compound	symmetry	method	volume [Å³/atom]
orthorhombic Cu2SnTeSe2	Imm2	r2SCAN	25.0
tetragonal Sc2Mg2Ag intermetallic	I4/mmm	revTPSS	21.7